First-principles data

[RPBE//rev-vdW-DF2] decomposition of SiH4* to SiH3* + H* on Ru/Si-terminated RuSi(110) in the CsCl structure type, preloaded with 14.4 Si/nm², surface cell area 0.97 nm² (remark: the surface itself rearranges): transition-state energy relative to the adsorbed reactant = 1.02 eV, reverse activation barrier from the separately adsorbed products = 1.52 eV, apparent activation energy relative to the gas-phase reactant = 1.11 eV
[optB88-vdW//rev-vdW-DF2] surface decomposition of AlH3* to AlH2* + H* on the Al termination of Ni2Al3(10-11) (remark: the same calculation in rev-vdW-DF2 missed its lab check): transition-state energy relative to the adsorbed reactant = 0.41 eV, apparent activation energy relative to the gas-phase reactant = -1.91 eV
[optB88-vdW//rev-vdW-DF2] HCHO(ads) → HCO(ads) + H(ads) on Mo(110) at a CO precoverage of 12.5 nm⁻², surface cell area 1.12 nm² (remark: the same calculation in rev-vdW-DF2 missed its lab check on clean surfaces' barriers; the barrier may be too high, as the path starts above the reactants' lowest state): transition-state energy relative to the adsorbed reactant = 0.67 eV, reverse activation barrier from the separately adsorbed products = 0.77 eV, ETS(covered) − ETS(clean), both relative to the gas phase = 1.76 eV
[r²SCAN+rVV10//rev-vdW-DF2] the reaction CHF2* → CF2* + H* on Rh(100) (remark: the same calculation in rev-vdW-DF2 missed its lab check): transition-state energy relative to the adsorbed reactant = 0.17 eV
[r²SCAN+rVV10//rev-vdW-DF2] CH3NHCCH* → CH3NCCH* + H* on Al/Cu-terminated θ-CuAl2(101) (remark: the same calculation in rev-vdW-DF2 missed its lab check; the surface itself rearranges): transition-state energy relative to the adsorbed reactant = 1.37 eV, apparent activation energy relative to the gas-phase reactant = -1.52 eV
[optB88-vdW//rev-vdW-DF2] reaction RuCp2* → Ru(Cp)* + (Cp)* on Ru(10-15) precovered with 8.9 CO per nm², surface cell area 1.69 nm² (remark: the same calculation in rev-vdW-DF2 missed its lab check on clean surfaces' barriers; an adsorbate's ring lies on the surface, and has nearly left its metal; the saddle has no imaginary mode on a rigid slab): transition-state energy relative to the adsorbed reactant = 1.02 eV
[r²SCAN+rVV10//rev-vdW-DF2] reaction Ni(Me-amd)2* → Ni(Me-amd)* + Me-amd* on Al/Ni-terminated NiAl(110) precovered with 1.8 CH3CH(CH2)CH3 per nm², 1.64 nm² cell, Me-amd: N,N'-dimethylacetamidinate (remark: the same calculation in rev-vdW-DF2 missed its lab check on clean surfaces' barriers): transition-state energy relative to the adsorbed reactant = 0.72 eV, apparent activation energy relative to the gas-phase reactant = -2.43 eV
[optB88-vdW//rev-vdW-DF2] reaction H2* → 2 H* on Si-terminated CoSi2(111) precovered with 10.8 H per nm², surface cell area 1.12 nm² (remark: the same calculation in rev-vdW-DF2 missed its lab check on clean surfaces' barriers): transition-state energy relative to the adsorbed reactant = 1.03 eV, reverse activation barrier from the separately adsorbed products = 1.58 eV, apparent activation energy relative to the gas-phase reactant = 0.95 eV